{"compound": "wurtzite CoO(0001) with 5.7 bridging OH per nm² (a model of cobalt's native oxide)", "system": "reaction O-H* + MoO2Cl2 → O-MoO2Cl* + HCl, 1.40 nm² cell, gas at 10 Pa", "method": "transition-state theory on rev-vdW-DF2//r2SCAN+rVV10", "remark": "this method missed its lab check on sticking probabilities; a lower path may exist; a structure isn't fully relaxed; includes a rearrangement of the surface; other bonds change too; the adsorbed product is no minimum; this method nearly closes the oxide's gap", "lg(r_net / s⁻¹) per site, competing pathways excluded, T = 150 °C": -3.6, "lg(r_net / s⁻¹) per site, competing pathways excluded, T = 250 °C": -0.6, "lg(r_net / s⁻¹) per site, competing pathways excluded, T = 350 °C": 1.4, "lg(r_net / s⁻¹) per site, competing pathways excluded, T = 450 °C": 2.9}
{"compound": "hydroxylated m-ZrO₂(1̄11) with 4.5 bridging OH/nm²", "system": "reaction MoCl5 → MoCl4* + Cl* at a full inhibitor layer of bis(dimethylamino)dimethylsilane (bound by SiMe2(NMe2)2 + H* → SiC4H12N* + C2H7N; 2.3 per nm²), less one molecule per cell,, 1.33 nm² cell, gas at 10 Pa", "method": "transition-state theory on rev-vdW-DF2//r2SCAN+rVV10", "remark": "not checked against measurements; from a constrained structure, not a true saddle; in the adsorbed product the ligand only bridges to the surface; other bonds change too; the product can fall back, so it assumes a further step that takes 1 s; with estimated vibrations", "lg(r_net / s⁻¹) per site, competing pathways excluded, T = 250 °C": -1.1, "lg(r_net / s⁻¹) per site, competing pathways excluded, T = 400 °C": -0.9, "lg(r_net / s⁻¹) per site, competing pathways excluded, T = 550 °C": -0.7}
{"compound": "bare Cu(111)", "system": "reaction CoCp2 → C10H9Co* + H* (by C-H scission; CoCp2 = bis(cyclopentadienyl)cobalt) at a full inhibitor layer of acetylacetone (enol) (bound by Hacac → C5H7O2* + ½ H2; 2.7 per nm²), 1.48 nm² cell, gas at 10 Pa", "method": "transition-state theory on optB88-vdW//r2SCAN+rVV10", "remark": "not checked against measurements; assumes that the H is carried off; the inhibitors move aside, over an unknown barrier; with estimated vibrations", "lg(r_net / s⁻¹) per site, competing pathways excluded, T = 150 °C": -11.5, "lg(r_net / s⁻¹) per site, competing pathways excluded, T = 250 °C": -9.6, "lg(r_net / s⁻¹) per site, competing pathways excluded, T = 350 °C": -8.2}
{"compound": "clean (100) surface of TiN", "system": "reaction Mo(C6H6)2 → C12H11Mo* + H* (by C-H scission, on the surface's metal atoms) at a full inhibitor layer of acetylacetone (enol) (bound by Hacac → C5H7O2* + ½ H2; 3.4 per nm²), less one molecule per cell,, 1.78 nm² cell, gas at 10 Pa", "method": "transition-state theory on r2SCAN+rVV10", "remark": "not checked against measurements; a structure isn't fully relaxed; from a constrained structure, not a true saddle; its electronic state is in doubt; the final products' energy is unknown; with estimated vibrations", "lg(r_net / s⁻¹) per site, competing pathways excluded, T = 150 °C": -29.0, "lg(r_net / s⁻¹) per site, competing pathways excluded, T = 250 °C": -23.4, "lg(r_net / s⁻¹) per site, competing pathways excluded, T = 350 °C": -19.6}
{"compound": "NH₂/NH-terminated amorphous Si₃N₄ (4.3 NH₂/nm², 4.3 NH/nm²)", "system": "reaction W(CO)6 → WC6O6* (in which the surface's Si-N bond parts), 1.16 nm² cell, gas at 10 Pa", "method": "transition-state theory on ωB97M-V//r2SCAN+rVV10", "remark": "r2SCAN+rVV10 missed its lab check on sticking probabilities; its edge-sharing tetrahedra may be unusually reactive; one patch of a glass that a learned potential made; the product can fall back, so it assumes a further step that takes 1 s; the slab has a lower form", "lg(r_net / s⁻¹) per site, competing pathways excluded, T = 150 °C": -12.0, "lg(r_net / s⁻¹) per site, competing pathways excluded, T = 250 °C": -10.0, "lg(r_net / s⁻¹) per site, competing pathways excluded, T = 350 °C": -8.8, "lg(r_net / s⁻¹) per site, competing pathways excluded, T = 450 °C": -8.8}
{"compound": "Cu₂O(100) with 5.6 bridging OH/nm² (model of native copper oxide)", "system": "reaction Ru(cymene)(chd) → C16H21Ru* + H* (by C-H scission; Ru(cymene)(chd) = (1,3-cyclohexadiene)(p-cymene)ruthenium), 1.43 nm² cell, gas at 10 Pa", "method": "transition-state theory on rev-vdW-DF2//r2SCAN+rVV10", "remark": "this method missed its lab check on sticking probabilities; a by-product's leaving isn't counted; a lower path may exist; crowded by its periodic images; the product can fall back, so it assumes a further step that takes 1 s; with estimated vibrations", "lg(r_net / s⁻¹) per site, competing pathways excluded, T = 150 °C": -22.0, "lg(r_net / s⁻¹) per site, competing pathways excluded, T = 250 °C": -20.9, "lg(r_net / s⁻¹) per site, competing pathways excluded, T = 350 °C": -20.2, "lg(r_net / s⁻¹) per site, competing pathways excluded, T = 450 °C": -19.7}
{"compound": "methylated amorphous SiO₂ with 2.8 Si-CH₃/nm² and 1.4 OH/nm² (model of SiOCH)", "system": "reaction O-H* + B2H6 → O-BH2* + BH3* + H2 (with further changes of bonds), 1.45 nm² cell, gas at 10 Pa", "method": "transition-state theory on HSE06-D3(BJ)//r2SCAN+rVV10", "remark": "r2SCAN+rVV10 missed its lab check on sticking probabilities; one patch of a glass that a learned potential made; other bonds change too; the slab may have a lower form", "lg(r_net / s⁻¹) per site, competing pathways excluded, T = 150 °C": -7.8, "lg(r_net / s⁻¹) per site, competing pathways excluded, T = 250 °C": -6.1, "lg(r_net / s⁻¹) per site, competing pathways excluded, T = 350 °C": -4.9, "lg(r_net / s⁻¹) per site, competing pathways excluded, T = 450 °C": -4.0}
{"compound": "(110) face of silicon in which every outermost atom carries one hydrogen atom", "system": "reaction Si-H* + PH3 → Si-PH2* + H2, 1.25 nm² cell, gas at 10 Pa", "method": "transition-state theory on rev-vdW-DF2//r2SCAN+rVV10", "remark": "this method missed its lab check on sticking probabilities; with estimated vibrations", "lg(r_net / s⁻¹) per site, competing pathways excluded, T = 150 °C": -20.6, "lg(r_net / s⁻¹) per site, competing pathways excluded, T = 250 °C": -16.3, "lg(r_net / s⁻¹) per site, competing pathways excluded, T = 350 °C": -13.3, "lg(r_net / s⁻¹) per site, competing pathways excluded, T = 450 °C": -11.2}
{"compound": "a-Al₂O₃ slab with 7.2 surface OH per nm²", "system": "reaction [C4H9O3P]H* + MoF6 → [C4H9O3P]MoF5* + HF at a full inhibitor layer of butylphosphonic acid (bound by BuPO3H2 + OH* → PC4H10O3* + H2O; 5.4 per nm²), less one molecule per cell,, 1.11 nm² cell, gas at 10 Pa", "method": "transition-state theory on r2SCAN+rVV10", "remark": "not checked against measurements; from a constrained structure, not a true saddle; one patch of a glass that a learned potential made; the reference layer relaxed to a lower form; the slab has a lower form; with estimated vibrations", "lg(r_net / s⁻¹) per site, competing pathways excluded, T = 250 °C": 0.8, "lg(r_net / s⁻¹) per site, competing pathways excluded, T = 400 °C": 0.2, "lg(r_net / s⁻¹) per site, competing pathways excluded, T = 550 °C": -0.1}
{"compound": "clean Mo(110)", "system": "reaction [C4H9S]* + MoCl5 → Cl* + [C4H9S]MoCl4* at a full inhibitor layer of butanethiol (bound by BuSH → C4H9S* + ½ H2; 5.9 per nm²), less one molecule per cell,, 1.54 nm² cell, gas at 10 Pa", "method": "transition-state theory on rev-vdW-DF2//r2SCAN+rVV10", "remark": "not checked against measurements; from a constrained structure, not a true saddle; other bonds change too; the adsorbed precursor is ionized, so this holds only at about one per cell; the separated products may be too high; the top may be a constrained point on the way into the layer; with estimated vibrations", "lg(r_net / s⁻¹) per site, competing pathways excluded, T = 250 °C": 4.1, "lg(r_net / s⁻¹) per site, competing pathways excluded, T = 400 °C": 4.1, "lg(r_net / s⁻¹) per site, competing pathways excluded, T = 550 °C": 4.0}
{"compound": "a-HfO₂ slab with 6.7 surface OH per nm²", "system": "reaction O-H* + Zr(NMe2)4 → O-Zr(NMe2)3* + HNMe2 (Zr(NMe2)4 = tetrakis(dimethylamido)zirconium), 1.19 nm² cell, gas at 10 Pa", "method": "transition-state theory on rev-vdW-DF2//r2SCAN+rVV10", "remark": "this method missed its lab check on sticking probabilities; an upper limit; no saddle was found; one patch of a glass that a learned potential made; with estimated vibrations", "lg(r_net / s⁻¹) per site, competing pathways excluded, T = 150 °C": 4.2, "lg(r_net / s⁻¹) per site, competing pathways excluded, T = 250 °C": 4.1, "lg(r_net / s⁻¹) per site, competing pathways excluded, T = 350 °C": 4.1, "lg(r_net / s⁻¹) per site, competing pathways excluded, T = 450 °C": 3.8}
{"compound": "clean Ru(0001)", "system": "reaction C4H9S* + H2O → BuSH + OH* at a full inhibitor layer of butanethiol (bound by BuSH → C4H9S* + ½ H2; 5.7 per nm²), 1.57 nm² cell, gas at 10 Pa", "method": "transition-state theory on r2SCAN+rVV10", "remark": "this method missed its lab check on layers' densities and losses; a higher saddle may lie on the way; the loss may only thin the layer", "lg(r_net / s⁻¹) per site, competing pathways excluded, T = 150 °C": -17.6, "lg(r_net / s⁻¹) per site, competing pathways excluded, T = 250 °C": -12.9, "lg(r_net / s⁻¹) per site, competing pathways excluded, T = 350 °C": -9.7, "lg(r_net / s⁻¹) per site, competing pathways excluded, T = 450 °C": -7.4}
{"compound": "clean W(110)", "system": "reaction MoOCl4 → MoOCl3* + Cl* at a full inhibitor layer of acetic acid (bound by AcOH → C2H3O2* + ½ H2; 7.4 per nm²), 1.48 nm² cell, gas at 10 Pa", "method": "transition-state theory on r2SCAN+rVV10", "remark": "not checked against measurements; each molecule is taken to wait as the bound ion; from a constrained structure, not a true saddle; the adsorbed precursor is ionized, so this holds only at about one per cell; the inhibitors move aside, over an unknown barrier; the product can fall back, so it assumes a further step that takes 1 s; the top may be a constrained point on the way into the layer; with estimated vibrations", "lg(r_net / s⁻¹) per site, competing pathways excluded, T = 250 °C": -12.9, "lg(r_net / s⁻¹) per site, competing pathways excluded, T = 400 °C": -9.3, "lg(r_net / s⁻¹) per site, competing pathways excluded, T = 550 °C": -8.0}
{"compound": "native oxide of molybdenum, modeled as amorphous MoO₃ with 4.1 OH per nm²", "system": "reaction Ru(tmm)(CO)3 → Ru(tmm)(CO)2* + CO (Ru(tmm)(CO)3 = tricarbonyl(trimethylenemethane)ruthenium) at a full inhibitor layer of (dimethylamino)trimethylsilane (bound by SiMe3(NMe2) + H* → SiC3H9* + C2H7N; 2.7 per nm²), 1.46 nm² cell, gas at 10 Pa", "method": "transition-state theory on optB88-vdW//r2SCAN+rVV10", "remark": "not checked against measurements; one patch of a glass that a learned potential made; with estimated vibrations", "lg(r_net / s⁻¹) per site, competing pathways excluded, T = 150 °C": -16.0, "lg(r_net / s⁻¹) per site, competing pathways excluded, T = 250 °C": -13.0, "lg(r_net / s⁻¹) per site, competing pathways excluded, T = 350 °C": -10.9}
{"compound": "a-Ta₂O₅ slab with 4.7 surface OH per nm²", "system": "reaction Hf(NMe2)4 → HfC8H24N4(H2)* (in which the surface's O-H bond parts, with what it took from the surface in brackets; Hf(NMe2)4 = tetrakis(dimethylamido)hafnium) at a full inhibitor layer of trimethoxy(propyl)silane (bound by Si(nPr)(OMe)3 + H* → SiC5H13O2* + CH4O; 1.6 per nm²), less one molecule per cell,, 1.27 nm² cell, gas at 10 Pa", "method": "transition-state theory on rev-vdW-DF2//r2SCAN+rVV10", "remark": "not checked against measurements; one patch of a glass that a learned potential made; the product can fall back, so it assumes a further step that takes 1 s; the slab has a lower form; with estimated vibrations", "lg(r_net / s⁻¹) per site, competing pathways excluded, T = 150 °C": -5.1, "lg(r_net / s⁻¹) per site, competing pathways excluded, T = 250 °C": -8.0, "lg(r_net / s⁻¹) per site, competing pathways excluded, T = 350 °C": -9.9}
{"compound": "clean (001) surface of C54-type TiSi₂", "system": "reaction HfCl4 → HfCl3* + Cl* at a full inhibitor layer of bis(dimethylamino)dimethylsilane (bound by SiMe2(NMe2)2 → SiC4H12N* + C2H6N*; 1.3 per nm²), less one molecule per cell,, 1.57 nm² cell, gas at 10 Pa", "method": "transition-state theory on rev-vdW-DF2//r2SCAN+rVV10", "remark": "not checked against measurements; its electronic state is in doubt; no saddle was found; the product can fall back, so it assumes a further step that takes 1 s; the products lie above the transition state; the slab has a lower form; with estimated vibrations", "lg(r_net / s⁻¹) per site, competing pathways excluded, T = 150 °C": -2.2, "lg(r_net / s⁻¹) per site, competing pathways excluded, T = 250 °C": -1.7, "lg(r_net / s⁻¹) per site, competing pathways excluded, T = 350 °C": -1.5}